Calculated properties

Q: What does GW (G0W0@HSE06) give for monoclinic InGaSTe₂ (space group Cc, #9) (-1% equibiaxial strain in (001))?
A: The calculated band gap is 2.5 eV.

Task: estimate the B3PW91 result for rhombohedral Cd₅S₂SeTe₂ (space group R3m, #160).
Answer: calculated band gap 1.2 eV